Computed values

monoclinic HfO2 [P21/c], As on O's site, on the O site with 3 Hf neighbours at a mean 2.08 Å, net spin 0 μB at charge +7 and 1 μB at charge +6 / HSE06 (remark: it has rearranged away from the named sites; one charge is never the lowest (negative U); an unsure charge correction; the carrier changes its orbital on the way; the host also self-traps holes; such barriers missed their lab check, and real ones can be far lower) / classical capture barrier from the configuration-coordinate curves (hole capture at charge +6): 0.00 eV / Marcus capture barrier (hole capture at charge +6): 0.00 eV
α-quartz SiO2, As substituting for Si, total magnetic moment 1 μB for q = 0 and 0 μB for q = -1 / HSE06 (remark: one charge is never the lowest (negative U); such barriers missed their lab check, and real ones can be far lower) / classical capture barrier from the configuration-coordinate curves (electron capture at charge 0): 0.37 eV / Marcus capture barrier (electron capture at charge 0): 0.47 eV / classical capture barrier from the configuration-coordinate curves (hole capture at charge -1): 1.99 eV / Marcus capture barrier (hole capture at charge -1): 1.02 eV
β-Si3N4 [P6_3/m], Hg substituting for Si, total magnetic moment 1 μB for q = -3 and 0 μB for q = -4 / HISS (remark: it has rearranged away from the named sites; one charge is never the lowest (negative U); an unsure charge correction; such barriers missed their lab check, and real ones can be far lower) / classical capture barrier from the configuration-coordinate curves (electron capture at charge -3): 0.00 eV / Marcus capture barrier (electron capture at charge -3): 0.00 eV